{"compound": "amorphous InGaZnO4 of low density (5.24 g/cm³)", "system": "O atom (bonded to 2 In and 2 Zn at 2.00 to 2.26 Å), defect-free, quenched sample 2", "method": "LAK on r²SCAN geometries", "remark": "such values missed their lab check; a learned potential made the glass", "¹⁷O NMR quadrupolar coupling parameter C_Q [MHz]": -3.18}